Q: What does RPBE on rescaled rev-vdW-DF2 geometries give for the surface-bound H atom on a slab of TiSi(210) with Si and Ti in the top layer (axes b < c < a, 1.0 H atoms/nm², most stable site) (remark: the same calculation in rev-vdW-DF2 missed its lab check on pure metals)?
A: The adsorption energy per H atom with respect to H₂ gas (negative when exothermic) is -0.08 eV.

Q: What does rev-vdW-DF2 give for an ordered monolayer of the phosphonic acid C18H39O3P (R-PO(OH)2 → RPO3* + H2, R = octadecyl) on Ta(110) (clean surface) (molecular coverage 3.72 nm⁻², 2 per periodic cell) (remark: not checked against measurements)?
A: The ΔE_rxn per molecule (vs uncoated surface + gas, negative if favourable) is -5.52 eV, the SAM formation energy per area vs the unfunctionalized surface and gas-phase precursor (favorable when negative) is -20.6 eV/nm² and the work function Φ of the uncoated substrate is 5.05 eV.

Task: estimate the DFT (r2SCAN) result for a Ga vacancy near the interface of Al2SiO5 on GaN(0001) (6.1 Å into the GaN from interface 1, the Ga face, (0001), of GaN against Al2SiO5, at a site bonded to 4 N) (remark: one site in one model; a broken-symmetry spin state; the same calculation in HSE06 missed its lab check).
Answer: effective correlation energy U for defect charge q = 0 0.80 eV

Task: estimate the optB88-vdW//rev-vdW-DF2 result for the dissociation of adsorbed SiH₂Cl₂ into adsorbed SiHCl₂ and H on the Br-covered, Si-terminated NbSi₂(10-12) surface (6.5 Br nm⁻²) (simulation cell of 1.53 nm² in the surface plane) (remark: the same calculation in rev-vdW-DF2 missed its lab check on clean surfaces' barriers; the surface itself rearranges; the layer rearranges into a higher form than its reference, and a lower one may exist).
Answer: reverse activation barrier from the separately adsorbed products 0.82 eV and ETS − E(gas-phase reactant) 0.88 eV

Task: estimate the ωB97M-V/C-PCM//B3LYP-D4 with no outer waters result for the reaction of [CoI(H₂O)₅]⁺ with I⁻ in water to give dissolved [CoI₂(H₂O)₄] and H₂O (remark: the same calculation in ωB97M-V/SMD missed its lab check).
Answer: common logarithm of the equilibrium binding constant at 25 °C 0.7

Q: What does DD-RSH-CAM give for Br on O's site in HfZrO4 in P21 (an ordered alloy, on the 2a site with 2 Zr + 1 Hf + 1 O neighbours at a mean 2.21 Å) (remark: the carriers may be the host's own; a charge may not be stable; this method missed its lab check on levels)?
A: The ZPL for capture of a valence-band hole (initial charge state 0) is 5.66 eV, the Franck–Condon shift for hole capture at charge 0 is 0.80 eV, the average phonon energy for hole capture in charge state 0 is 71 meV, the lower bound on the Huang–Rhys factor S for hole capture in charge state 0 is 11.2, the classical hole capture barrier from the configuration coordinate diagram (initial charge 0) is 7.37 eV and the PL band maximum ħω_max for radiative capture of a VBM hole in charge state 0 is 4.86 eV.

Task: estimate the r²SCAN+rVV10 on rescaled rev-vdW-DF2 geometries result for a layer of atomic F on the Mo/Si-terminated tetragonal MoSi2(110) surface (5.6 × 10¹⁴ F atoms/cm²) (remark: the same calculation in rev-vdW-DF2 missed its lab check on pure metals).
Answer: layer adsorption energy per F atom, referenced to HF(g) minus ½ H₂(g), exothermic negative -1.04 eV

Q: What does ωB97M-V//r²SCAN+rVV10 give for the reaction AsH2* + H* → AsH* + H2(g) (elimination from an adsorbed fragment; the group's H leaves with the other site's H, and its As atom bonds to that site) at two bonded surface atoms (Ga-AsH2 and As-H) on otherwise clean GaAs(110) surface (1.35 nm² slab cell) (remark: not checked against measurements)?
A: The energy of reaction to the separated products is 0.75 eV.

Q: What does optB88-vdW on rev-vdW-DF2 geometries give for an ordered monolayer of the carboxylic acid C8H8O2 (R-COOH → RCOO* + H*, R = benzyl, H* on a surface anion) on (001) face of bare monoclinic HfO₂ (molecular coverage 3.79 nm⁻², 2 per periodic cell) (remark: not checked against measurements; the surface may rebuild to a lower form; includes a rearrangement of the surface)?
A: The ΔE_rxn per molecule (vs uncoated surface + gas, negative if favourable) is -3.06 eV.

Task: estimate the ωB97M-V/SMD//B3LYP-D4 result for the first transition state in the aqueous cleavage of the Si-N bond of Si(SiH3)2(NH2)-NHSiH3 (a cluster model of silicon-rich nitride) by HF with H3O⁺ (3 further explicit waters, etchant at 1 mol/L, its parts already together, associative path; at this point: Si-F forms and 2 H transfers).
Answer: Si-N Wiberg bond order (bond to the leaving group) 0.84, IAO atomic charge at the Si centre 0.90 e, IAO charge on the leaving N -1.16 e and Wiberg bond index of the forming Si–F bond 0.12

Task: estimate the r²SCAN ΔSCF on r²SCAN+rVV10 geometries result for a Si atom (in Cl5Si2; bonded to 2 Cl and Si, and to O of the surface) of the adsorbed product of the step O-H* + Si2Cl6 → O-Si(SiCl3)Cl2* + HCl (SiCl3 = trichlorosilyl) on Ge(100)-(2×1), with one OH and one H on each dimer, and every OH on the same side of the row (coverage 0.78 per nm²) (remark: not checked against measurements; the product may have lower forms).
Answer: ΔEB(Si 2p3/2) relative to Si coordinated by 3 Cl and one Si in Si₂Cl₆ gas -1.92 eV, initial-state Si 2p3/2 CLS vs. Si with 3 Cl and one Si as nearest neighbors in Si₂Cl₆ vapor -0.66 eV and final-state contribution to the Si 2p3/2 core-level shift relative to Si bonded to 3 Cl and Si in gas-phase Si₂Cl₆ -1.26 eV

Task: estimate the DD-r²SCAN result for a phosphorus-on-gallium antisite (PGa) in 3C-GaP (spin magnetic moments of 0 and 1 μB in charge states +2 and +1, respectively) (remark: such values missed their lab check).
Answer: E_rel (q = +2, from the q = +1 geometry) 0.53 eV, Huang–Rhys factor in charge state +2, starting from the geometry of charge state +1 19, accepting-mode phonon energy ħΩ for charge state +2, along the +2/+1 configuration coordinate 28 meV, E_rel (q = +1, from the q = +2 geometry) 0.32 eV, Huang–Rhys factor in charge state +1, starting from the geometry of charge state +2 16 and accepting-mode phonon energy ħΩ for charge state +1, along the +2/+1 configuration coordinate 19 meV

Q: What does harmonic transition-state theory on rev-vdW-DF2 give for the reaction Co(Cp)* + O* → Co(cyclo[CCHCHCHCH])* + OH* on Co(0001) (remark: this method missed its lab check on barriers; an adsorbate's ring lies on the surface, and has nearly left its metal)?
A: The log10 kb (s⁻¹ per site, unit coverages) at 300 °C is 4.4.

Task: estimate the LC-ωPBE-D3(BJ)/SMD//B3LYP-D4 result for acid hydrolysis of the Ta–O bond in the Ta₂O₅ cluster model TaO(OH)₂-OTaO(OH)₂ by aqueous H₃O⁺ (microsolvated by 4 additional H2O, c(etchant) = 1 mol/L, bond hydrolysis) (remark: this method missed its lab check; includes the metal's uptake of water; the metal may hold too few waters; forms with a further bridge, which can be much lower, were left out).
Answer: free energy of the pre-reaction complex with respect to the isolated reactants at 25 °C -117.8 kJ/mol, Gibbs free energy of activation for Ta–O bond cleavage at 25 °C relative to the separated reactants -53.1 kJ/mol and ΔG of the product complex vs. separated reactants (25 °C) -82.0 kJ/mol

Q: What does rev-vdW-DF2 give for SiI₃OCH(CH₃)₂ adsorbed on the Si/Ti termination of Ti₅Si₃(0001) (remark: the program warned about an electronic state; an adsorbate has partly split)?
A: The internal C-O bond length of the adsorbate is 1.50 angstrom, the internal O-Si bond length of the adsorbate is 1.76 angstrom and the longest Si-I bond length in the adsorbate is 3.12 angstrom.

Q: What does DFT (r2SCAN) give for a silver substitutional on nickel (AgNi) in NiSi₂ in Fm-3m, No. 225 (remark: not checked against measurements)?
A: The Ag impurity formation energy, referenced to bulk Ag and bulk Ni is 3.97 eV.

Q: What does HSE06 on r²SCAN+rVV10 geometries give for a bilayer of SnSSe (S-Sn-Se from the bottom) in AbC BcA stacking (sites lettered from the bottom, anions in capitals) (remark: not checked against measurements)?
A: The computed energy gap is 1.33 eV.

Task: estimate the HSE06 on r²SCAN geometries result for a Zn atom (bonded to 4 O; 3.68 Å from the defect) (the lower in coupling of 2 such) at an O vacancy with one H 4.2 Å away (charge -1; as H on metal; the missing O was bonded to 1 Ga and 3 Zn; the metals nearest to the vacant site are Zn at 1.4 Å, Zn at 1.4 Å, Zn at 1.6 Å, Zn at 3.4 Å and Zn at 3.4 Å) in a-InGaZnO (In:Ga:Zn = 1:3:6) (remark: such values missed their lab check; a learned potential made the glass; metals trap two of the electrons, and in HSE06 such forms are almost never as stable as charge +1).
Answer: electric quadrupole interaction constant C_Q(⁶⁷Zn) 20.0 MHz

Task: estimate the optB88-vdW//rev-vdW-DF2 result for the reaction Al(CH3)(Cp)* → Al(CH3)* + (Cp)* on Al/Cu-terminated η2-CuAl(001) (axes b < c < a) (remark: the same calculation in rev-vdW-DF2 missed its lab check; the saddle has no imaginary mode on a rigid slab).
Answer: Ea from the adsorbed reactant 0.08 eV

Q: What does DFT (PBEsol) give for P42/nmc tetragonal Hf₀.₅Zr₀.₅O₂ containing 3.12% yttrium and 3.12% phosphorus on the metal sites (cell and ions relaxed to zero stress, single Hf₁₅Zr₁₅YPO₆₄ SQS cell) (remark: not checked against measurements)?
A: The orientationally averaged ε∞ is 5.27.

Task: estimate the TASK result for missing O atom with N added, near the boundary of amorphous Al₂O₃ on amorphous InGaZnO₄ (distance from interface 2 into the amorphous Al₂O₃: 2.0 Å) (remark: one site in one model; one charge is only metastable; the glass itself may hold the carrier; the passivant doesn't stay bonded at the defect; includes a wider rearrangement of the stack; an unsure charge correction; its depth differs with its charge; the same calculation in HSE06 missed its lab check).
Answer: (+5/+4) charge transition level above the a-InGaZnO₄ VBM 0.05 eV

Task: estimate the DFT (r2SCAN) result for an O atom (bonded to 1 In and 2 Ga; 2.38 Å from the defect) at interstitial H (charge +1; as a hydroxyl; nearest metals Ga at 2.3 Å, Ga at 2.4 Å, In at 2.8 Å, Ga at 3.0 Å and Ga at 3.0 Å) in a-InGaO (In:Ga = 1:2) (remark: not checked against measurements; a learned potential made the glass; without the cell's charged background, about 0.2 eV higher per unit of positive charge; with the core hole its sign may differ).
Answer: O 1s BE shift (initial state only) vs. mean O BE of the defect-free film -0.09 eV and O 1s binding energy shift without final-state effects, relative to the same atom in the absence of the defect 0.16 eV

Q: What does r²SCAN+rVV10//rev-vdW-DF2 give for decomposition of Al(Me-amd)(CH₃)₂* to Al(CH₃)₂* + Me-amd* on the Al-terminated (10-11) face of Ni₂Al₃ (Me-amd: N,N'-dimethylacetamidinate) (remark: the same calculation in rev-vdW-DF2 missed its lab check)?
A: The Ea from the adsorbed reactant is 0.58 eV and the ETS − E(gas-phase reactant) is -1.83 eV.

Task: estimate the DD-r²SCAN + one-dimensional multiphonon theory with HSE06 coupling result for Ag on Ti's site in tetragonal SrTiO3 in I4/mcm (net spin 1 μB at charge 0 and 2 μB at charge -1) (remark: one charge is never the lowest (negative U); depends on the cell's size; may include a distortion of the host itself; from an extrapolated curve; other routes probably dominate; such values missed their lab check badly, and real capture can be far faster).
Answer: σp (direct multiphonon, 300 K, q = -1) 1.7e-15 cm²